Within HSE06 on r2SCAN geometries, an O atom (bonded to 4 In; 2.77 Å from the defect) at interstitial H (charge +1; as a hydroxyl; nearest metals In at 2.5 Å, In at 2.7 Å, In at 2.8 Å, In at 2.8 Å and In at 2.9 Å) in amorphous In-Zn-O with In:Zn = 5:1 (remark: such values missed their lab check; a learned potential made the glass) is found to have a nuclear quadrupole coupling constant C_Q of ¹⁷O of -2.20 MHz.